DFT results

formula; system; method; remark; Al 2p3/2 core-level binding energy (CLBE, from the surface's pre-adsorption vacuum level, aligned to one measured peak) [eV]
chlorinated α-Al2O3(0001) surface with 5.1 nm⁻² terminal Cl and 5.1 nm⁻² bridging OH; "surface Al atom (bonded to 3 O, and to N of the adsorbate; 2.2 Å below the adsorbate-free surface's top heavy atom) beside the adsorbed product of the step O-H* + Zr(NMe2)4 → O-Zr(NMe2)3* + HNMe2, coverage = 0.73/nm2"; r2SCAN ΔSCF on r2SCAN+rVV10 geometries; "its lab check passed, but had no case like this; its calibration, in a metal, may not carry over; the product may have lower forms"; 81.06
OH-terminated α-quartz SiO2(0001) with 9.7 OH nm⁻² as geminal silanols; "Al atom (in C6H20AlN3; bonded to 3 N, and to O of the surface) of reacted Al(NMe2)3 (turned into C6H20AlN3 (with H2 from the slab, on O)), coverage = 0.70/nm2"; r2SCAN ΔSCF on r2SCAN+rVV10 geometries; "its lab check passed, but had no case like this; its calibration, in a metal, may not carry over; other products may be lower"; 80.21